First-principles data

Task: estimate the DFT-r2SCAN result for Yb2CuGe6 (space group C2/m).
Answer: formation energy from the elements -0.42 eV per atom

Task: estimate the DFT-r2SCAN result for Y3RhPt2Zn3 (space group P-62m).
Answer: ε2^inter(0.5 eV) 105, ε2^inter(0.75 eV) 58, ε2^inter(1 eV) 31, ε2^inter(1.25 eV) 28, ε2^inter(1.5 eV) 24 and ε2^inter(2 eV) 12

Q: What does r2SCAN+U+rVV10 give for CsCoScCl6 (space group C2)?
A: The electron effective mass me* along the b direction is 13 m_0 and the a-axis electron effective mass is 22 m_0.

Q: What does DFT-r2SCAN give for Y2Ru2CP2 (space group C2/m)?
A: The real part ε1 of the complex permittivity for 633 nm light is 1.1 and the dielectric loss factor ε″ at 633 nm wavelength is 20.

Q: What does DFT-r2SCAN give for Ni2MnSe4 (space group C2/m)?
A: The shear modulus G is 30.6 GPa, the Young's modulus is 79.6 GPa, the negative ratio of transverse to axial strain is 0.30, the density ρ is 6.34 g/cm³, the bulk modulus B is 63.9 GPa and the elastic anisotropy (universal index) is 0.31.

Task: estimate the r2SCAN+rVV10 result for LiGaP2Se6 (space group P-31c).
Answer: energy offset between the first and second valence bands 0.00 eV

Q: What does DFT-r2SCAN give for GdHg3 (space group P63/mmc)?
A: The log-log slope of magnetic moment versus volume is 0.05 and the bulk modulus B is 66.4 GPa.

Task: estimate the r2SCAN+U+rVV10 result for GaTiI4 (space group C2/m).
Answer: mh* (3° from c) 0.22 m_0, effective mass of holes in the b direction 0.37 m_0 and mh* (3° from a*) 1.2 m_0

Q: What does r2SCAN+rVV10 shifted to the HSE06 gap give for C6H8CdI2N4 (space group C2/c)?
A: The refractive index extrapolated to infinite wavelength is 1.85, the high-frequency dielectric constant ε∞ is 3.42, the n(589 nm) is 1.89, the Δn(λ → ∞) is 0.068, the refractive-index anisotropy at 589 nm is 0.070 and the Abbe number Vd is 27.

Q: What does r2SCAN+U+rVV10 give for Co(H2PO2)Cl·H2O (space group Pbca)?
A: The m*h,a is 5.0 m_0, the hole eff. mass (c direction) is 12 m_0 and the effective mass of holes in the b direction is 22 m_0.

Task: estimate the DFT-r2SCAN result for LiYPt2Ge2 (space group P-3m1).
Answer: density of states at the Fermi energy 0.47 per eV per atom

Task: estimate the DFT-r2SCAN result for Na3Ag2HP4O14 (space group P-1).
Answer: mean-field ordering temperature 78 K, ΘCW -76 K, spin wave (SW) bandwidth WSW 41 meV, maximum magnon velocity v_max 32 km s⁻¹ and minimum spin-wave velocity 0.56 km s⁻¹

Task: estimate the r2SCAN + SOC result for rock-salt LiCl (space group Fm-3m).
Answer: valence-band spin-orbit splitting ΔSO 0.13 eV, VB spin splitting 0.00 meV, linear-in-k valence-band spin-splitting parameter 0.00 eV Å, conduction band spin-splitting energy 0.00 meV and spin-splitting parameter α of the conduction band 0.00 eV Å

Task: estimate the r2SCAN+rVV10 result for La5Sb4As (space group I4/mmm).
Answer: plasma energy 0.84 eV, root mean square (RMS) electron velocity on the Fermi surface 3.57 ×10⁵ m/s, product of electrical resistivity ρ and carrier mean free path λ 271 ×10⁻¹⁶ Ω m², smallest principal plasma frequency 0.83 eV, largest principal plasma frequency 0.87 eV and ρ0λ along the best axis 261 ×10⁻¹⁶ Ω m²

Q: What does DFT-r2SCAN give for Ag6InBi (space group P-6m2)?
A: The average Bader volume per Ag atom is 18.7 Å^3, the average Bader volume per In atom is 20.0 Å^3 and the average Bader volume per Bi atom is 23.9 Å^3.

Q: What does r2SCAN+U give for CaMnO2 (space group Pmmn)?
A: The largest sphere-integrated spin magnetisation is 4.25 μ_B.

Q: What does r2SCAN+U give for Cs2Cu3ZrF12 (space group P21/m)?
A: The occupation n_5p per Cs atom is 6.0, the band center ε_5p − E_VBM of occupied Cs states is -5.53 eV, the occupation n_3d per Cu atom is 9.1, the band center ε_3d − E_VBM of occupied Cu states is -2.73 eV, the occupation n_4d per Zr atom is 1.5 and the band center ε_4d − E_VBM of occupied Zr states is -3.98 eV.

Task: estimate the r2SCAN+rVV10 result for Sr5PbP2 (space group I4/mcm).
Answer: formation energy from the elements -1.07 eV per atom

Q: What does r2SCAN+U give for Li4NiFeO6 (space group C2)?
A: The shortest Ni–O bond length is 1.86 angstrom, the shortest Fe–O bond length is 1.87 angstrom and the shortest Li–O bond length is 1.99 angstrom.

Task: estimate the r2SCAN + SOC result for C9H9NNaO7PS (space group P-1).
Answer: VB spin splitting 0.00 meV, linear-in-k valence-band spin-splitting parameter 0.00 eV Å, conduction band spin-splitting energy 0.00 meV and spin-splitting parameter α of the conduction band 0.00 eV Å

Task: estimate the DFT-r2SCAN result for Y2Ta3Ge4 (space group P21/c).
Answer: formation energy from the elements -0.71 eV per atom

Q: What does r2SCAN+U+rVV10 give for Ti2I3Br3 (space group Pm)?
A: The ⟨q_Bader⟩(Ti) is 1.70 e, the ⟨q_Bader⟩(I) is -0.52 e and the ⟨q_Bader⟩(Br) is -0.62 e.

Task: estimate the DFT-r2SCAN result for Pt4GaGe (space group P4/mmm).
Answer: occupation n_5d per Pt atom 9.0, occupied Pt 5d band centre relative to EF -3.77 eV, occupation n_4s per Ga atom 1.2, occupied Ga 4s band centre relative to EF -8.04 eV, occupation n_4p per Ga atom 2.3 and occupied Ga 4p band centre relative to EF -4.71 eV

Q: What does r2SCAN+rVV10 give for K2AgAs (space group Cmcm)?
A: The Vzz(K) is -1.16 ×10²¹ V/m², the η of the EFG at K is 0.14, the K NQCC (absolute value) is 1.69 MHz, the highest nuclear quadrupole resonance frequency of potassium is 0.849 MHz, the Vzz(Ag) is -20.5 ×10²¹ V/m² and the η of the EFG at Ag is 0.21.